Simulation summary

* hydroxylated α-cristobalite SiO2(101) (single silanols, 4.9 OH/nm²), band of the bend of OH bonded to B (mixed with the Si-O stretch of O bonded to B and Si; B-O stretch of O bonded to B and Si; the highest in wavenumber of 3 such; one mode per cell) at the reacting site before the step B-O-H* + Hf(NMe2)4 → B-O-Hf(NMe2)3* + HNMe2 (earlier: BCl3 binds at O-H and loses Cl as HCl, then H2O replaces the grafted group's Cl with OH, releasing HCl (twice)), 1.6 nm² per periodic cell: DFT-PBEsol (remark: such values missed their lab check in r2SCAN+rVV10) harmonic wavenumber 1070 cm-1
* zinc-blende ZnS(110), with one H2S for each top Zn, a third of them split into SH and H, band of the S-H stretch of SH bonded to Hf and Zn (2 modes per cell) at the reacting site after the step S-H* + HfCl4 → S-HfCl3* + HCl, 1.2 nm² cell: r²SCAN+rVV10 (remark: the product may have lower forms) harmonic wavenumber (intensity-weighted mean) 2669 cm-1, anharmonic wavenumber (Morse estimate) 2563 cm-1, harmonic wavenumber with D in place of H 1916 cm-1
* sinoite (Si2N2O), defect pair of a nitrogen-on-oxygen antisite and carbon on the nitrogen site, charge +2, C1 symmetry, local vibrational mode: the highest of 2, mainly a stretch of N-C: PBEsol at r²SCAN's lattice (remark: its lab check passed, but had no case like this) harmonic wavenumber 1373 cm-1
* α-quartz GeO2 [P3121], vacancy of Ge next to interstitial H, charge -1, C1 symmetry, local vibrational mode: the 2nd highest of 5, a bend or wag of H across its bond to O: DFT (r2SCAN) harmonic wavenumber 1236 cm-1, harmonic wavenumber (72-site cell, one k-point) 1243 cm-1, harmonic wavenumber (¹⁸O in place of ¹⁶O at an O 1.02 Å from the defect's H) 1232 cm-1
* clean Ge(100)-p(2×2) with buckled dimers, band of the symmetric C-H stretch of CH3 bonded to Si (3 modes per cell) at the reacting site after the step SiMe3(NMe2) → SiMe3* + NMe2*, 1.3 nm² per periodic cell: rev-vdW-DF2 (remark: the product may have lower forms) harmonic wavenumber (intensity-weighted mean) 2916 cm-1
* 2H-WSe2, defect pair of nitrogen on the selenium site and chlorine on the selenium site, 2H polytype, at the measured lattice, charge 0, C3v symmetry, local vibrational mode: the 2nd highest of 3: DFT-PBEsol harmonic wavenumber 571 cm-1
* uncovered (111) face of iridium, band of the antisymmetric deformation of CH3 bonded to C (4 modes per cell) at the reacting site after the step ZnEt2 → ZnEt* + Et*, 1.0 nm² per periodic cell: r²SCAN+rVV10 (remark: such values missed their lab check in r2SCAN+rVV10; noisy force constants; the product may have lower forms) harmonic wavenumber (intensity-weighted mean) 1456 cm-1, harmonic wavenumber with D in place of H 1057 cm-1
* 4H-SiC, defect pair of a carbon vacancy and magnesium on the silicon site, 4H polytype, charge -2, Cs symmetry, local vibrational mode: the highest of 3, mostly of atoms other than the defect's Mg, in a phonon gap: HSE06 at r²SCAN's lattice (remark: its lab check passed, but had no case like this) harmonic wavenumber 702 cm-1
* wurtzite GaN, defect pair of a nitrogen interstitial and boron on the gallium site, charge +1, Cs symmetry, local vibrational mode: the 3rd highest of 8: RPBE at r²SCAN's lattice harmonic wavenumber 800 cm-1
* β-Si3N4(0001) with 6.0 NH2/nm² and 6.0 NH/nm², band of the symmetric Mo-F stretch of F bonded to Mo (mixed with the motion of the slab's own bonds; one mode per cell) at the reacting site after the step N-H* + MoF6 → N-MoF5* + HF, 1.5 nm² per periodic cell: DFT-PBEsol (remark: such values missed their lab check in r2SCAN+rVV10; other bonds also changed, which the equation doesn't show; the product may have lower forms; less sure, as it couples to atoms that were held) harmonic wavenumber 638 cm-1
* bixbyite Y2O3, defect pair of silicon on the yttrium site and nitrogen on the oxygen site, charge +1, C1 symmetry, local vibrational mode: the highest of 5, shared by the defect's Si and N: HSE06 at r²SCAN's lattice (remark: its lab check passed, but had no case like this) harmonic wavenumber 788 cm-1
* uncovered (0001) face of ruthenium, gain peak (mostly the Si-H stretch of SiH bonded to three Ru) in the infrared difference spectrum (after less before, reacting groups only, field normal to the surface, 20 cm-1 line width) of the step SiH3* → SiH2* + H* (earlier: SiH4 dissociates at its bond to H), 1.0 nm² per periodic cell: r²SCAN+rVV10 (remark: such values missed their lab check in r2SCAN+rVV10; other bonds also changed, which the equation doesn't show; the product may have lower forms) harmonic wavenumber 2161 cm-1
* uncovered (111) face of aluminum, band of the C-H stretch of CH3 bonded to N (mixed with the antisymmetric C-H stretch of CH3 bonded to N; the higher in wavenumber of 2 such; 2 modes per cell) at the reacting site after the step SiMe3(NMe2) → SiMe3* + NMe2*, 1.1 nm² per periodic cell: r²SCAN+rVV10 (remark: such values missed their lab check in r2SCAN+rVV10; the product may have lower forms) harmonic wavenumber (intensity-weighted mean) 2963 cm-1, anharmonic wavenumber (Morse estimate) 2828 cm-1, harmonic wavenumber with D in place of H 2186 cm-1
* hexagonal La2O3, nitrogen on the oxygen site, charge -1, at a 4-fold site of O, C3v symmetry, local vibrational mode: the only one, 2-fold degenerate: PBEsol at r²SCAN's lattice (remark: its lab check passed, but had no case like this; may lie within the host's longitudinal optical band) harmonic wavenumber 542 cm-1
* amorphous InGaZnO4 with 6.9 OH per nm², band of the antisymmetric Ga-O stretch of O bonded to three Ga and Zn (mixed with the Zn-O stretch of O bonded to three Ga and Zn; one mode per cell) at the reacting site before the step O-GaMe2* + H2O → O-GaMe(OH)* + CH4 (earlier: GaMe3 binds at O-H and loses Me as CH4), 1.2 nm² cell: rev-vdW-DF2 (remark: such values missed their lab check in r2SCAN+rVV10; one small patch, and a learned potential made the glass; less sure, as it couples to atoms that were held) harmonic wavenumber 548 cm-1
* monoclinic HfO2 [P21/c], Ta on Hf's site next to interstitial H, charge -1, C1 symmetry, local vibrational mode: the 3rd highest of 3: PBEsol at r²SCAN's lattice harmonic wavenumber 967 cm-1
* hafnon (HfSiO4), defect pair of a silicon-on-hafnium antisite and boron on the silicon site, charge -1, Cs symmetry, local vibrational mode: the 2nd highest of 3, mainly a stretch of O-B, in a phonon gap: PBEsol at r²SCAN's lattice (remark: its lab check passed, but had no case like this) harmonic wavenumber (96-site cell, one k-point) 815 cm-1
* fluorinated wurtzite ZnO(10-10), with 11.9 F per nm², band of the antisymmetric Zn-F stretch of F bonded to two Zn (mixed with the antisymmetric Zn-O stretch of O bonded to four Zn; antisymmetric Zn-F stretch of F bonded to three Zn; 9 modes per cell), 1.3 nm² per periodic cell: r²SCAN+rVV10 (remark: such values missed their lab check in r2SCAN+rVV10) harmonic wavenumber (intensity-weighted mean) 418 cm-1
* NH2/H-terminated AlN(10-10) (one NH2 on each surface Al, one H on each surface N), band of the N-H stretch of hydrogen-bonded NH bonded to three Al (one mode per cell) at the reacting site after the step N-H* + N-Hf(NH2)3* → (N)2Hf(NH2)2* + NH3 (earlier: HfCl4 binds at N-H and loses Cl as HCl, then NH3 replaces the grafted group's Cl with NH2, releasing HCl (three times)), 0.9 nm² per periodic cell: DFT-PBEsol (remark: the product may have lower forms) harmonic wavenumber 2978 cm-1
* 2H-MoS2 [P63/mmc], defect pair of an interstitial hydrogen atom and fluorine on the sulfur site, 2H polytype, at the measured lattice, charge -1, Cs symmetry, local vibrational mode: the 3rd highest of 4: DFT-PBEsol harmonic wavenumber 799 cm-1
* bare Mo(110), band of the umbrella of CH3 bonded to Ga and Mo (one mode per cell) at the reacting site after the step GaMe3 → GaMe2* + Me*, 1.1 nm² cell: DFT-PBEsol (remark: such values missed their lab check in r2SCAN+rVV10; the product may have lower forms) harmonic wavenumber 1159 cm-1
* fluorite CaF2, defect pair of an interstitial hydrogen atom and a fluorine interstitial, charge 0, C3v symmetry, local vibrational mode: the highest of 4, mainly a stretch of F-H: DFT (r2SCAN) (remark: rough, as the stretch pulls hard on its neighbours) harmonic wavenumber 2619 cm-1, harmonic wavenumber (D in place of the defect's H) 1911 cm-1
* HfZrO4 [Pc], defect pair of an interstitial hydrogen atom and tungsten on the hafnium site, polar orthorhombic phase, Hf and Zr in alternate (001) planes, charge -1, C1 symmetry, local vibrational mode: the highest of 3, mainly a stretch of W-H: DFT (r2SCAN) harmonic wavenumber 1910 cm-1, harmonic wavenumber (D in place of the defect's H) 1357 cm-1
* zinc-blende InP [F-43m], Si on In's site next to interstitial H, charge 0, C3v symmetry, local vibrational mode: the 6th highest of 7, mostly of atoms other than the defect's H and Si, degenerate, in a phonon gap: DFT (r2SCAN) (remark: its lab check passed, but had no case like this) harmonic wavenumber 283 cm-1
* clean rutile TiO2(110), band of the Mo-O stretch of O bonded to Mo and Ti (mixed with the symmetric Mo-O stretch of O bonded to Mo and two Ti; one mode per cell) at the reacting site after the step MoO2Cl2 → MoO2Cl* + Cl*, 1.1 nm² per periodic cell: r²SCAN+rVV10 (remark: such values missed their lab check in r2SCAN+rVV10; the product may have lower forms) harmonic wavenumber 770 cm-1
* zincblende SiGe, defect pair of an interstitial oxygen atom and boron on the silicon site, an ordered alloy, charge -1, C1 but nearly Cs symmetry, local vibrational mode: the 3rd highest of 6, mainly a stretch of Ge-B: DFT (r2SCAN) (remark: the structure may be metastable in r2SCAN; less sure, as it changed much with one k-point) harmonic wavenumber 542 cm-1, harmonic wavenumber (¹⁰B in place of ¹¹B at the defect's B) 567 cm-1
* uncovered (110) face of copper, band of the antisymmetric Si-C stretch of CH3 bonded to Si (mixed with the rock of CH3 bonded to Si; one mode per cell) at the reacting site after the step SiMe3(NMe2) → SiMe3* + NMe2*, 1.1 nm² per periodic cell: DFT-PBEsol (remark: such values missed their lab check in r2SCAN+rVV10; the product may have lower forms) harmonic wavenumber 647 cm-1
* otherwise H-covered Si(001)-2×1, band of the Si-Cl stretch of Cl bonded to Si (mixed with the antisymmetric Si-C stretch of C bonded to four Si; 2 modes per cell) at the reacting site after the step SiH2Cl2(g) → SiH2Cl* + Cl* (at the two atoms of one dimer (bare Si and bare C)), 2.4 nm² cell: r²SCAN+rVV10 (remark: the product may have lower forms; less sure, as it couples to atoms that were held) harmonic wavenumber (intensity-weighted mean) 518 cm-1, harmonic wavenumber with D in place of H 516 cm-1
* uncovered (110) face of tantalum, band of the bend of CH bonded to two C and Ru (the 2nd highest in wavenumber of 6 such; one mode per cell) at the reacting site after the step RuCp2 → Ru(C5H5)* + C5H5*, 1.2 nm² per periodic cell: rev-vdW-DF2 (remark: such values missed their lab check in r2SCAN+rVV10; the product may have lower forms) harmonic wavenumber 1239 cm-1
* clean alpha-Al2O3 (0001), band of the symmetric C-H stretch of CH3 bonded to N (2 modes per cell) at the reacting site after the step SiMe2(NMe2)2 → SiMe2(NMe2)* + NMe2*, 1.4 nm² per periodic cell: rev-vdW-DF2 (remark: such values missed their lab check in r2SCAN+rVV10; other bonds also changed, which the equation doesn't show; the product may have lower forms) harmonic wavenumber (intensity-weighted mean) 2929 cm-1
* bare β-Ga2O3(010), band of the antisymmetric deformation of CH3 bonded to N (4 modes per cell) at the reacting site after the step SiMe3(NMe2) → SiMe3* + NMe2*, 1.4 nm² cell: DFT-PBEsol (remark: such values missed their lab check in r2SCAN+rVV10; the product may have lower forms) harmonic wavenumber (intensity-weighted mean) 1430 cm-1
* hydroxylated monoclinic ZrO2(001) slab carrying 7.5 bridging OH groups per square nanometer, band of the O-H stretch of OH bonded to two Zr (one mode per cell) at the reacting site after the step O-H* + HfCl4 → O-HfCl3* + HCl, 1.1 nm² per periodic cell: rev-vdW-DF2 (remark: such values missed their lab check in r2SCAN+rVV10; the product may have lower forms) harmonic wavenumber 3686 cm-1